{"compound": "La2SO6(001)", "space_group": "No. 15", "system": "11.9 Å film", "method": "MACE-MPA-0 (machine-learned potential)", "surface energy [J/m2]": 0.89}